Calculated properties

Within optB88-vdW, LiNbO3-type lithium tantalate (-1.5% axial strain in the [0001] direction) is found to have a computed lowest direct band-gap energy E_dir of 4.050 eV. When unstrained LiTaO3 (R3c) is measured, the smallest direct gap is 4.9 eV (298 K).